When InGaAlSb3 [P3m1] is calculated with PET-MAD-S 1.6 (machine-learned potential), the elastic constant C44 is 20.33 GPa.